Calculated properties

crystal & symmetry & functional & remark & net magnetic moment [μB/atom] \\
\hline
Er11Ni8Bi11 & C2 & r2SCAN+rVV10 & 4f moments left out & 0.00 \\